Computed values

According to DD-PBE0 on HSE06 geometries, F in an interstitial position neighboring a substitutional Nb impurity at the Hf site in monoclinic HfO2 in P21/c (charge +1, spin 1/2, about C1 symmetry, nucleus: Hf with 7 O at 2.06 to 2.27 Å and 1 F at 2.23 Å, 2.2 Å from the atom with the most spin) (remark: the isotropic part lacks core polarization) has an isotropic ¹⁷⁷Hf hyperfine coupling a of -8.22 MHz and an axial ¹⁷⁷Hf hyperfine coupling b (A∥ = a + 2b) of 1.09 MHz.
According to HSE06-D3(BJ)//r²SCAN+rVV10, the reaction O-H* + Ta(OMe)5 → O-Ta(OMe)4* + MeOH (first ligand exchange) on hydroxylated α-cristobalite SiO2(101) (single silanols, 4.9 OH/nm²) (1.63 nm² surface cell) has a computed gap of the thin slab with its surface states (before the step) of 7.75 eV, a highest occupied level of the slab (before the step, relative to vacuum) of -9.20 eV, a lowest unoccupied level of the slab (before the step, relative to vacuum) of -1.44 eV, a computed gap of the thin slab with its surface states (at the transition state) of 6.33 eV, a computed gap of the thin slab with its surface states (after the step, with any gaseous product gone) of 6.51 eV and a highest occupied level of the slab (after the step, with any gaseous product gone, relative to vacuum) of -7.76 eV.
According to HSE06 on r²SCAN geometries, an O atom (bonded to 1 In and 2 Ga; 2.60 Å from the defect) at an O vacancy with one H 4.3 Å away (charge -1; as H on metal; the missing O was bonded to 2 In and 1 Ga; the metals nearest to the vacant site are In at 1.8 Å, In at 2.0 Å, In at 2.2 Å, In at 2.3 Å and In at 3.8 Å) in amorphous oxide of In and Ga in the atomic ratio 2:1 (remark: such values missed their lab check; a learned potential made the glass; it may ionize in a larger cell; metals trap two of the electrons, and in HSE06 such forms are almost never as stable as charge +1) has a quadrupole coupling C_Q of ¹⁷O of 5.89 MHz.
At the r²SCAN level, a Zn atom (bonded to 4 O; 3.11 Å from the defect) at an O vacancy (charge 0; the missing O was bonded to 2 In and 2 Zn; nearest metals Zn at 1.8 Å, In at 2.2 Å, In at 2.2 Å, Zn at 2.4 Å and Zn at 3.1 Å) in amorphous oxide of In and Zn in the atomic ratio 1:3 (remark: such values missed their lab check; a learned potential made the glass; it may ionize in a larger cell) shows a quadrupole coupling C_Q of ⁶⁷Zn of -17.7 MHz and a field-gradient asymmetry η of 0.74.